At the r²SCAN level, TiNb3Ir4 [P4/mmm] (remark: metallic, and in good metals electrons carry most of the heat) shows an electronic contribution to the thermal conductivity (WF law, PBEsol with SOC, 300 K) of 23 W/(m K), a B/G ratio of 2.52, a speed of sound (longitudinal) of 5.30 km/s, a vt of 2.70 km/s, a mean acoustic wave velocity of 3.03 km/s, a ΘD of 361 K and a minimum lattice thermal conductivity of 0.95 W/(m K). According to r²SCAN, Au1 Ga1 Ti1 Zn1 [Pmmm] (remark: metallic, and in good metals electrons carry most of the heat) has a Wiedemann–Franz electronic thermal conductivity at room temperature of 45 W/(m K), a B/G ratio of 2.22, a speed of sound (longitudinal) of 4.58 km/s, a vt of 2.43 km/s, a mean acoustic wave velocity of 2.72 km/s, a ΘD of 324 K and a minimum lattice thermal conductivity of 0.84 W/(m K). According to r²SCAN, Ti2NbSn [Cmcm] (remark: metallic, and in good metals electrons carry most of the heat) has a Wiedemann–Franz electronic thermal conductivity at room temperature of 11 W/(m K), a B/G ratio of 2.25, a speed of sound (longitudinal) of 5.55 km/s, a vt of 2.93 km/s, a mean acoustic wave velocity of 3.27 km/s, a ΘD of 372 K and a minimum lattice thermal conductivity of 0.92 W/(m K). At the r²SCAN level, Cu2 Ga2 Mg1 Sr1 [P-3m1] (remark: metallic, and in good metals electrons carry most of the heat) shows a Wiedemann–Franz electronic thermal conductivity at room temperature of 63 W/(m K), a B/G ratio of 1.58, a speed of sound (longitudinal) of 4.67 km/s, a vt of 2.73 km/s, a mean acoustic wave velocity of 3.03 km/s, a ΘD of 335 K and a minimum lattice thermal conductivity of 0.78 W/(m K). According to r²SCAN, N4 Si1 Ti6 [Cmcm] (remark: metallic, and in good metals electrons carry most of the heat) has a Wiedemann–Franz electronic thermal conductivity at room temperature of 12 W/(m K), a B/G ratio of 1.66, a speed of sound (longitudinal) of 8.89 km/s, a vt of 5.14 km/s, a mean acoustic wave velocity of 5.70 km/s, a ΘD of 761 K and a minimum lattice thermal conductivity of 2.1 W/(m K). According to r²SCAN, Ag4 Ba1 Mg6 [P-6m2] (remark: metallic, and in good metals electrons carry most of the heat) has a Wiedemann–Franz electronic thermal conductivity at room temperature of 32 W/(m K), a B/G ratio of 3.92, a speed of sound (longitudinal) of 3.66 km/s, a vt of 1.60 km/s, a mean acoustic wave velocity of 1.80 km/s, a ΘD of 189 K and a minimum lattice thermal conductivity of 0.47 W/(m K). At the r²SCAN level, TiV3C2P2 [P3m1] (remark: metallic, and in good metals electrons carry most of the heat) shows a Wiedemann–Franz electronic thermal conductivity at room temperature of 29 W/(m K), a B/G ratio of 1.44, a speed of sound (longitudinal) of 9.11 km/s, a vt of 5.47 km/s, a mean acoustic wave velocity of 6.05 km/s, a ΘD of 801 K and a minimum lattice thermal conductivity of 2.2 W/(m K). According to r2SCAN+rVV10, Sb1 Te2 Y3 [P-3m1] (remark: metallic, and in good metals electrons carry most of the heat) has an electronic part of the thermal conductivity (WF law, r2SCAN, 300 K) of 21 W/(m K), a B/G ratio of 1.97, a speed of sound (longitudinal) of 4.28 km/s, a vt of 2.36 km/s, a mean acoustic wave velocity of 2.63 km/s, a ΘD of 254 K and a minimum lattice thermal conductivity of 0.53 W/(m K). According to r²SCAN, LuRh2 Laves phase (remark: metallic, and in good metals electrons carry most of the heat) has a Wiedemann–Franz electronic thermal conductivity at room temperature of 28 W/(m K), a B/G ratio of 2.41, a speed of sound (longitudinal) of 4.73 km/s, a vt of 2.45 km/s, a mean acoustic wave velocity of 2.74 km/s, a ΘD of 317 K and a minimum lattice thermal conductivity of 0.81 W/(m K). According to r²SCAN, Ba3 Ir4 Sn4 [I-43m] (remark: metallic, and in good metals electrons carry most of the heat) has a Wiedemann–Franz electronic thermal conductivity at room temperature of 9.2 W/(m K), a B/G ratio of 2.21, a speed of sound (longitudinal) of 3.90 km/s, a vt of 2.07 km/s, a mean acoustic wave velocity of 2.31 km/s, a ΘD of 234 K and a minimum lattice thermal conductivity of 0.52 W/(m K). According to r²SCAN, In5 Pd2 Sr1 [Immm] (remark: metallic, and in good metals electrons carry most of the heat) has a Wiedemann–Franz electronic thermal conductivity at room temperature of 48 W/(m K), a B/G ratio of 2.25, a speed of sound (longitudinal) of 3.69 km/s, a vt of 1.95 km/s, a mean acoustic wave velocity of 2.18 km/s, a ΘD of 226 K and a minimum lattice thermal conductivity of 0.51 W/(m K). At the r²SCAN level, Ge1 Sc2 Te1 [P63/mmc] (remark: metallic, and in good metals electrons carry most of the heat) shows an electronic thermal conductivity at room temperature from the Wiedemann–Franz law (PBEsol) of 34 W/(m K), a B/G ratio of 1.58, a speed of sound (longitudinal) of 5.13 km/s, a vt of 3.01 km/s, a mean acoustic wave velocity of 3.33 km/s, a ΘD of 347 K and a minimum lattice thermal conductivity of 0.76 W/(m K). At the r²SCAN level, Ga5 Hf1 Ir1 [P4/mmm] (remark: metallic, and in good metals electrons carry most of the heat) shows a Wiedemann–Franz electronic thermal conductivity at room temperature of 24 W/(m K), a B/G ratio of 2.68, a speed of sound (longitudinal) of 4.32 km/s, a vt of 2.16 km/s, a mean acoustic wave velocity of 2.42 km/s, a ΘD of 281 K and a minimum lattice thermal conductivity of 0.73 W/(m K). At the r²SCAN level, Ca1 Ge2 Mg1 Pd2 [P-3m1] (remark: metallic, and in good metals electrons carry most of the heat) shows a Wiedemann–Franz electronic thermal conductivity at room temperature of 29 W/(m K), a B/G ratio of 2.22, a speed of sound (longitudinal) of 4.54 km/s, a vt of 2.41 km/s, a mean acoustic wave velocity of 2.69 km/s, a ΘD of 301 K and a minimum lattice thermal conductivity of 0.73 W/(m K). At the r²SCAN level, Pd1 Sn3 Y2 [Cm] (remark: metallic, and in good metals electrons carry most of the heat) shows a Wiedemann–Franz electronic thermal conductivity at room temperature of 7.6 W/(m K), a B/G ratio of 2.94, a speed of sound (longitudinal) of 3.92 km/s, a vt of 1.90 km/s, a mean acoustic wave velocity of 2.13 km/s, a ΘD of 219 K and a minimum lattice thermal conductivity of 0.51 W/(m K). According to r²SCAN, Ga1 Mo1 Ti2 [P4/mmm] (remark: metallic, and in good metals electrons carry most of the heat) has a Wiedemann–Franz electronic thermal conductivity at room temperature of 29 W/(m K), a B/G ratio of 2.44, a speed of sound (longitudinal) of 5.82 km/s, a vt of 2.99 km/s, a mean acoustic wave velocity of 3.35 km/s, a ΘD of 398 K and a minimum lattice thermal conductivity of 1.0 W/(m K). At the r²SCAN level, B1 Fe6 Ge2 [P-62m] (remark: metallic, and in good metals electrons carry most of the heat) shows an electronic thermal conductivity at room temperature from the Wiedemann–Franz law (PBEsol) of 32 W/(m K), a B/G ratio of 2.12, a speed of sound (longitudinal) of 6.09 km/s, a vt of 3.28 km/s, a mean acoustic wave velocity of 3.66 km/s, a ΘD of 485 K and a minimum lattice thermal conductivity of 1.4 W/(m K). According to r²SCAN, Ti7TaN8 [Fm-3m] (remark: metallic, and in good metals electrons carry most of the heat) has a Wiedemann–Franz electronic thermal conductivity at room temperature of 35 W/(m K), a B/G ratio of 1.53, a speed of sound (longitudinal) of 9.16 km/s, a vt of 5.41 km/s, a mean acoustic wave velocity of 6.00 km/s, a ΘD of 839 K and a minimum lattice thermal conductivity of 2.5 W/(m K). At the r²SCAN level, Al3 Ca3 Cu1 Ge2 [P-62m] (remark: metallic, and in good metals electrons carry most of the heat) shows a Wiedemann–Franz electronic thermal conductivity at room temperature of 25 W/(m K), a B/G ratio of 1.22, a speed of sound (longitudinal) of 6.04 km/s, a vt of 3.78 km/s, a mean acoustic wave velocity of 4.17 km/s, a ΘD of 455 K and a minimum lattice thermal conductivity of 1.0 W/(m K). According to r²SCAN, Ni1 P2 W1 [P63/mmc] (remark: metallic, and in good metals electrons carry most of the heat) has a Wiedemann–Franz electronic thermal conductivity at room temperature of 32 W/(m K), a B/G ratio of 1.69, a speed of sound (longitudinal) of 6.25 km/s, a vt of 3.60 km/s, a mean acoustic wave velocity of 3.99 km/s, a ΘD of 500 K and a minimum lattice thermal conductivity of 1.3 W/(m K). According to r2SCAN+rVV10, La3 O1 Sn1 [Imm2] (remark: metallic, and in good metals electrons carry most of the heat) has an electronic thermal conductivity at room temperature from the Wiedemann–Franz law (PBEsol) of 6.4 W/(m K), a B/G ratio of 2.33, a speed of sound (longitudinal) of 3.66 km/s, a vt of 1.91 km/s, a mean acoustic wave velocity of 2.14 km/s, a ΘD of 210 K and a minimum lattice thermal conductivity of 0.45 W/(m K). According to r²SCAN, Al3 Cu1 Ir2 Y3 [P-62m] (remark: metallic, and in good metals electrons carry most of the heat) has a Wiedemann–Franz electronic thermal conductivity at room temperature of 18 W/(m K), a B/G ratio of 2.43, a speed of sound (longitudinal) of 4.78 km/s, a vt of 2.46 km/s, a mean acoustic wave velocity of 2.76 km/s, a ΘD of 309 K and a minimum lattice thermal conductivity of 0.76 W/(m K). At the r²SCAN level, Al1 Ga1 Ir2 [P4/mmm] (remark: metallic, and in good metals electrons carry most of the heat) shows an electronic contribution to the thermal conductivity (WF law, PBEsol with SOC, 300 K) of 67 W/(m K), a B/G ratio of 2.80, a speed of sound (longitudinal) of 5.02 km/s, a vt of 2.47 km/s, a mean acoustic wave velocity of 2.77 km/s, a ΘD of 345 K and a minimum lattice thermal conductivity of 0.97 W/(m K). At the r²SCAN level, Pt2PdIn [P4/mmm] (remark: metallic, and in good metals electrons carry most of the heat) shows a Wiedemann–Franz electronic thermal conductivity at room temperature of 38 W/(m K), a B/G ratio of 3.57, a speed of sound (longitudinal) of 4.16 km/s, a vt of 1.88 km/s, a mean acoustic wave velocity of 2.12 km/s, a ΘD of 250 K and a minimum lattice thermal conductivity of 0.69 W/(m K).